{"formula": "Hf₀.₆₈Zr₀.₁₇Al₀.₁Si₀.₀₅O₁.₉₅ glass", "xc": "r²SCAN+rVV10", "remark": "a learned potential made the glass", "site-averaged Al Born charge [e]": 3.11, "site-averaged Hf Born charge [e]": 4.97, "site-averaged O Born charge [e]": -2.43, "site-averaged Si Born charge [e]": 3.54, "site-averaged Zr Born charge [e]": 5.11}
{"formula": "hafnium zirconium yttrium oxynitride glass (Hf₀.₄₄Zr₀.₃₅Y₀.₂₁O₁.₆₇₆N₀.₁₄₆)", "xc": "r²SCAN+rVV10", "remark": "a learned potential made the glass", "site-averaged Hf Born charge [e]": 4.95, "site-averaged N Born charge [e]": -3.14, "site-averaged O Born charge [e]": -2.55, "site-averaged Y Born charge [e]": 3.98, "site-averaged Zr Born charge [e]": 4.93}
{"formula": "Si₀.₈₂Al₀.₁₈O₁.₉₁ glass", "xc": "r²SCAN+rVV10", "remark": "a learned potential made the glass", "site-averaged Al Born charge [e]": 2.66, "site-averaged O Born charge [e]": -1.62, "site-averaged Si Born charge [e]": 3.18}
{"formula": "Al₀.₅₅Hf₀.₃₅Si₀.₁O₁.₇₂ glass", "xc": "r²SCAN+rVV10", "remark": "a learned potential made the glass", "site-averaged Al Born charge [e]": 2.94, "site-averaged Hf Born charge [e]": 4.66, "site-averaged O Born charge [e]": -2.08, "site-averaged Si Born charge [e]": 3.40}
{"formula": "In₀.₆₆Mg₀.₂₉Ge₀.₀₅O₁.₃₈ glass", "xc": "r²SCAN+rVV10", "remark": "a learned potential made the glass", "site-averaged Ge Born charge [e]": 3.33, "site-averaged In Born charge [e]": 3.17, "site-averaged Mg Born charge [e]": 2.06, "site-averaged O Born charge [e]": -2.07}
{"formula": "Zn-Sn-W-O glass (cation ratio Zn:Sn:W = 56:34:10)", "xc": "r²SCAN+rVV10", "remark": "a learned potential made the glass", "site-averaged O Born charge [e]": -2.06, "site-averaged Sn Born charge [e]": 4.05, "site-averaged W Born charge [e]": 5.47, "site-averaged Zn Born charge [e]": 2.23}
{"formula": "an amorphous solid of 72.2% SiO2, 27.8% Na2O by moles", "xc": "r²SCAN+rVV10", "remark": "a learned potential made the glass", "site-averaged Na Born charge [e]": 1.06, "site-averaged O Born charge [e]": -1.60, "site-averaged Si Born charge [e]": 3.01}
{"formula": "hafnium barium oxynitride glass (Hf₀.₈₈Ba₀.₁₂O₀.₉₂N₀.₆₄)", "xc": "r²SCAN+rVV10", "remark": "a learned potential made the glass", "site-averaged Ba Born charge [e]": 2.93, "site-averaged Hf Born charge [e]": 4.67, "site-averaged N Born charge [e]": -3.19, "site-averaged O Born charge [e]": -2.64}
{"formula": "Si₀.₉₃O₀.₀₇ glass (ρ = 2.376 g/cm³)", "xc": "r²SCAN+rVV10", "remark": "a learned potential made the glass", "site-averaged O Born charge [e]": -2.76, "site-averaged Si Born charge [e]": 0.21}
{"formula": "Sb₀.₅₇S₀.₄₃ glass", "xc": "r²SCAN+rVV10", "remark": "a learned potential made the glass", "site-averaged S Born charge [e]": -2.52, "site-averaged Sb Born charge [e]": 1.89}
{"formula": "amorphous Si51Ti25La18Zr6 oxide", "xc": "r²SCAN+rVV10", "remark": "a learned potential made the glass", "site-averaged La Born charge [e]": 4.12, "site-averaged O Born charge [e]": -2.02, "site-averaged Si Born charge [e]": 3.54, "site-averaged Ti Born charge [e]": 4.23, "site-averaged Zr Born charge [e]": 4.73}
{"formula": "aluminum calcium boron oxynitride glass (Al₀.₆₅Ca₀.₁₉B₀.₁₆O₁.₃₀₂N₀.₀₆₉)", "xc": "r²SCAN+rVV10", "remark": "a learned potential made the glass", "site-averaged Al Born charge [e]": 2.65, "site-averaged B Born charge [e]": 2.07, "site-averaged Ca Born charge [e]": 2.38, "site-averaged N Born charge [e]": -2.07, "site-averaged O Born charge [e]": -1.81}
{"formula": "amorphous Ta72Ba28 oxide", "xc": "r²SCAN+rVV10", "remark": "a learned potential made the glass", "site-averaged Ba Born charge [e]": 2.88, "site-averaged O Born charge [e]": -2.33, "site-averaged Ta Born charge [e]": 5.61}
{"formula": "Zn₀.₆₇Ge₀.₂₅Ga₀.₀₈O₁.₂₉ glass", "xc": "r²SCAN+rVV10", "remark": "a learned potential made the glass", "site-averaged Ga Born charge [e]": 2.89, "site-averaged Ge Born charge [e]": 3.23, "site-averaged O Born charge [e]": -1.90, "site-averaged Zn Born charge [e]": 2.11}
{"formula": "indium tin oxide glass (Sn/(In+Sn) = 0.22)", "xc": "r²SCAN+rVV10", "remark": "a learned potential made the glass", "site-averaged In Born charge [e]": 3.27, "site-averaged O Born charge [e]": -2.13, "site-averaged Sn Born charge [e]": 4.00}
{"formula": "Ge₀.₅₆Ti₀.₄₄Ox glass", "xc": "r²SCAN+rVV10", "remark": "a learned potential made the glass", "site-averaged Ge Born charge [e]": 3.74, "site-averaged O Born charge [e]": -2.05, "site-averaged Ti Born charge [e]": 4.59}
{"formula": "amorphous Ta84Ba16 oxide", "xc": "r²SCAN+rVV10", "remark": "a learned potential made the glass", "site-averaged Ba Born charge [e]": 2.89, "site-averaged O Born charge [e]": -2.39, "site-averaged Ta Born charge [e]": 5.87}
{"formula": "silicon aluminum oxynitride glass (Si₀.₉₃Al₀.₀₇O₀.₅₈₇N₀.₉₁₉)", "xc": "r²SCAN+rVV10", "remark": "a learned potential made the glass", "site-averaged Al Born charge [e]": 2.78, "site-averaged N Born charge [e]": -2.27, "site-averaged O Born charge [e]": -1.92, "site-averaged Si Born charge [e]": 3.25}
{"formula": "Se₀.₄₅As₀.₁₉Si₀.₁₈Te₀.₁₈ glass", "xc": "r²SCAN+rVV10", "remark": "a learned potential made the glass", "site-averaged As Born charge [e]": 1.19, "site-averaged Se Born charge [e]": -1.28, "site-averaged Si Born charge [e]": 2.33, "site-averaged Te Born charge [e]": -0.36}
{"formula": "Hf₀.₈₈Te₀.₁₂Ox glass", "xc": "r²SCAN+rVV10", "remark": "a learned potential made the glass", "site-averaged Hf Born charge [e]": 5.02, "site-averaged O Born charge [e]": -2.45, "site-averaged Te Born charge [e]": 4.23}
{"formula": "amorphous Si35Al26Mg23B16 oxynitride with 47% N", "xc": "r²SCAN+rVV10", "remark": "a learned potential made the glass", "site-averaged Al Born charge [e]": 2.69, "site-averaged B Born charge [e]": 1.97, "site-averaged Mg Born charge [e]": 2.08, "site-averaged N Born charge [e]": -2.20, "site-averaged O Born charge [e]": -1.88, "site-averaged Si Born charge [e]": 3.10}
{"formula": "amorphous Sb2S3", "xc": "r²SCAN+rVV10", "remark": "a learned potential made the glass", "site-averaged S Born charge [e]": -2.14, "site-averaged Sb Born charge [e]": 3.21}
{"formula": "InGaSnOx glass (In:Ga:Sn = 66:24:10)", "xc": "r²SCAN+rVV10", "remark": "a learned potential made the glass", "site-averaged Ga Born charge [e]": 3.02, "site-averaged In Born charge [e]": 3.27, "site-averaged O Born charge [e]": -2.12, "site-averaged Sn Born charge [e]": 4.03}
{"formula": "amorphous Si70Ca30 oxide", "xc": "r²SCAN+rVV10", "remark": "a learned potential made the glass", "site-averaged Ca Born charge [e]": 2.33, "site-averaged O Born charge [e]": -1.69, "site-averaged Si Born charge [e]": 3.14}